Simulation summary

At the SevenNet-0+D3(BJ) (machine-learned potential) level, TiSnPtS6 (R3) (-1.2% biaxial strain in the (0001) plane) (remark: doubtful: it relaxed to a cell whose proportions differ from the given one's by over 8%) shows a frequency of the lowest Γ-point optical mode (negative values denote imaginary frequencies) of 56.51 1/cm.
According to revTPSS, LaIrAs (I41md) has a density of electronic states g(E) within roughly 0.2 eV on either side of the Fermi level of 0.575 states/eV per atom.
According to GGA-PBEsol, half-Heusler ZnNiSb has an electron-phonon coupling parameter of 0.304 and an electronic mean free path at T = 300 K of 13.33 nm.
According to rSCAN, InGa3NAs3 (Pm) has a density of electronic states g(E) within roughly 0.2 eV on either side of the Fermi level of 0.031 states/eV per atom.
At the r2SCAN meta-GGA level, Sr2CaPbTe4 (P2/m) (+1.5% uniaxial strain along [001]) shows an εs of 17.7.
According to GAM, AlGa2NAs2 (Imm2, No. 44) (+1.5% uniaxial strain along [100]) has a frequency of the lowest Γ-point optical mode (negative values denote imaginary frequencies) of 80.31 1/cm.
According to GGA-PBEsol, Cd2GeSe4 (I-42m, No. 121) has a bulk modulus B0 of 29 GPa.
At the r2SCAN+rVV10 level, Co7Cu (Fm-3m, No. 225) shows a magnetization M of 1.62 Bohr magnetons per atom.